Simulation summary

r2SCAN run on AuCu4In (Cmmm), on the lattice of AuAg4In finished: mean distance to the nearest neighbour = 2.690 Å, mean distance from the Cu site to its 12 nearest neighbours = 2.887 Å
PBEsol run on SrYF5 (P4/mmm), on the lattice of SrLaF5 finished: mean distance to the nearest neighbour = 2.456 Å, mean distance from the Y site to its 8 nearest neighbours = 2.348 Å
HSE06 run on Sr2MgO2I2 (C2/m), +2% biaxial strain in the (001) plane, other dimensions held finished: mean distance to the nearest neighbour = 2.441 Å, shortest distance from Mg to its first shell of neighbours = 1.921 Å, longest distance from Mg to its first shell of neighbours = 1.921 Å
r²SCAN+D3(BJ) run on triclinic C10H6Cl2AgI4N2 (P-1), in the unit cell of C10H6Cl2CuI4N2 finished: mean distance to the nearest neighbour = 1.462 Å, mean distance from the Ag site to its 2 nearest neighbours = 2.149 Å
r²SCAN+D3(BJ) run on rhombohedral Sr3Bi2Se6 (R-3m), uniaxial [1-100] strain of +2.4%, laterally clamped finished: mean distance to the nearest neighbour = 3.017 Å, shortest distance from Se to its first shell of neighbours = 2.883 Å, longest distance from Se to its first shell of neighbours = 3.163 Å
r2SCAN run on trigonal TiMnCrO6 (P312), shear strain of +2.4% between the [0001] and [1-100] directions (remark: not the ground state; doubtful: the cells may differ in a second way, such as a distortion that only some of them made, so their differences needn't come from the stated change) finished: mean distance to the nearest neighbour = 1.871 Å, shortest distance from Ti to its first shell of neighbours = 1.918 Å, longest distance from Ti to its first shell of neighbours = 2.113 Å
r2SCAN run on tetragonal Sr4Al2C (I41/amd), in the unit cell of Sr4In2C finished: mean distance to the nearest neighbour = 2.803 Å, mean distance from the Al site to its 12 nearest neighbours = 3.728 Å
HSE06 run on trigonal Ba3SrTaNbO9 (P3m1), (0001) in-plane biaxial strain of +3%, no out-of-plane cell relaxation finished: mean distance to the nearest neighbour = 2.177 Å, shortest distance from Ba to its first shell of neighbours = 2.807 Å, longest distance from Ba to its first shell of neighbours = 3.063 Å